Relaxed structures from a DFT study of Al on Hf's site next to a vacancy of O in HfO2 (Pca21); on the O site with 4 Hf at a mean 2.18 Å

They can include metastable forms, forms that only their symmetry keeps from distorting, and reference structures, such as a clean host or a free molecule. Many lattices were held, and may come from another functional. Learned potentials proposed many of the starting structures, and made any amorphous part.

A supercell with the defect (1 Al, 47 Hf and 95 O atoms, charge +2, net moment 1 μB), relaxed in HSE06:
143
Lattice="-5.2461 -10.0602 5.0588 -5.2461 5.0301 -10.1176 5.2461 -5.0301 -10.1176" pbc="T T T"
Hf -0.14 -1.106 -17.776
O -1.387 0.205 -16.556
O -1.429 -4.847 -16.435
O -0.696 -2.146 -15.931
Hf 0.131 -3.851 -15.221
Hf -2.432 -1.176 -15.221
Hf -2.455 -6.193 -15.146
Al -4.853 -8.92 -14.954
O -1.221 0.198 -13.958
O -3.833 -5.22 -13.901
O -1.212 -4.833 -13.915
O -3.83 -0.213 -13.931
O -1.887 -7.186 -13.359
O -4.534 -2.869 -13.356
O 0.697 -2.836 -13.382
O -1.904 -2.161 -13.386
O -4.548 -7.919 -13.345
Hf 2.348 -3.763 -12.734
Hf -2.793 1.147 -12.675
Hf -2.772 -8.861 -12.63
Hf -5.392 -6.222 -12.63
Hf -0.144 -6.197 -12.649
Hf -2.78 -3.844 -12.64
Hf -0.196 -1.134 -12.648
O -4.015 -10.247 -11.397
O -1.396 -9.867 -11.373
O -3.999 -5.217 -11.379
O 1.39 -5.222 -11.395
O -1.339 -4.823 -11.39
O -4.033 -0.161 -11.386
O -1.425 0.188 -11.379
O 2.077 -2.883 -10.868
O -3.435 2.27 -10.95
O -3.307 -7.881 -10.827
O -5.945 -7.196 -10.826
O -0.671 -7.178 -10.844
O -3.317 -2.851 -10.84
O -5.964 -2.172 -10.822
O -0.661 -2.17 -10.837
Hf -2.457 -11.223 -10.13
Hf -5.05 -8.871 -10.124
Hf 0.162 -8.9 -10.134
Hf -2.429 -6.187 -10.114
Hf -5.078 -3.871 -10.106
Hf 0.2 -3.86 -10.116
Hf -2.45 -1.183 -10.094
Hf -5.086 1.188 -10.125
Hf 2.702 -6.35 -9.949
O 4.112 -4.861 -9.181
O -3.83 -5.219 -8.853
O -1.195 -4.829 -8.864
O -3.852 -0.151 -8.881
O -6.481 0.207 -8.851
O -3.839 -10.249 -8.848
O -1.211 -9.851 -8.84
O 1.404 -5.178 -8.832
O -6.464 -4.843 -8.843
O -1.217 0.191 -8.807
O 0.766 -7.832 -8.374
O 0.722 -2.807 -8.365
O -4.525 2.217 -8.356
O -1.9 -12.203 -8.32
O -4.535 -7.897 -8.299
O -7.165 -7.219 -8.327
O -1.911 -7.209 -8.316
O -4.544 -2.849 -8.32
O -7.206 -2.165 -8.276
O -1.926 -2.167 -8.296
O 3.335 -7.191 -8.234
Hf -0.158 -11.224 -7.629
Hf -2.799 -8.895 -7.569
Hf 2.428 -8.917 -7.56
Hf -5.448 -6.214 -7.584
Hf -0.192 -6.211 -7.584
Hf -2.816 -3.858 -7.583
Hf 2.449 -3.81 -7.595
Hf -5.448 -1.19 -7.593
Hf -2.808 1.162 -7.555
Hf -8.139 -3.843 -7.521
Hf -0.189 -1.179 -7.545
O -4.073 -0.181 -6.351
O -4.05 -10.252 -6.304
O 1.184 -10.25 -6.323
O -1.416 -10.014 -6.304
O -4.076 -5.211 -6.324
O 1.218 -5.231 -6.336
O -9.545 -5.053 -6.287
O -6.762 -4.873 -6.306
O -1.429 -4.865 -6.329
O -1.437 0.178 -6.217
O -0.572 -12.573 -5.793
O -3.332 -7.908 -5.772
O 1.911 -7.902 -5.771
O -5.982 -7.214 -5.772
O -0.727 -7.25 -5.812
O -3.357 -2.852 -5.787
O 1.909 -2.855 -5.821
O -6.009 -2.206 -5.795
O -0.721 -2.195 -5.776
O -3.339 2.166 -5.762
O -8.704 -2.819 -5.696
Hf 0.17 -3.896 -5.081
Hf -2.5 -11.199 -4.977
Hf -5.087 -8.876 -5.037
Hf 0.171 -8.888 -5.025
Hf -7.72 -6.224 -5.023
Hf -2.462 -6.219 -5.048
Hf -5.098 -3.865 -5.045
Hf -2.473 -1.226 -5.01
O -3.837 -10.233 -3.774
O -1.209 -9.891 -3.791
O -9.055 -5.16 -3.81
O -3.837 -5.225 -3.8
O -1.204 -4.87 -3.804
O -6.45 -4.847 -3.778
O -3.868 -0.173 -3.827
O -1.226 0.209 -3.52
O -4.536 -7.886 -3.25
O -7.173 -7.212 -3.254
O 0.731 -2.894 -3.315
O -4.516 -2.849 -3.268
O -1.887 -2.207 -3.266
O -1.903 -12.216 -3.244
O -1.909 -7.212 -3.248
Hf -2.798 -8.874 -2.493
Hf -5.416 -6.216 -2.521
Hf -0.163 -6.21 -2.516
Hf -2.788 -3.885 -2.539
Hf -0.083 -1.274 -2.525
O -1.401 -9.874 -1.26
O -4.027 -5.248 -1.268
O -1.396 -4.833 -1.263
O -4.049 -10.244 -1.238
O -3.353 -7.901 -0.708
O -5.969 -7.216 -0.723
O -3.332 -2.924 -0.73
O -0.808 -2.073 -0.749
Hf -2.443 -11.228 0.009
Hf -5.089 -8.885 0.046
Hf -2.457 -6.217 0.013
O -3.837 -10.267 1.301
O -3.866 -5.216 1.269
O -4.53 -7.851 1.757
